Calculated properties

Crystal	Symmetry	Case	Functional	V/N [A^3/atom]
ZnCoSb	#216	-	HSE06	16.5
LT-PtTiGe	-	-1% strain applied along the [001] axis	PBEsol	17.2
Ag6TaNbS8	P-4m2	-	r2SCAN-L	28.4
Ni3ScB2	#191	-	HSE06	10.3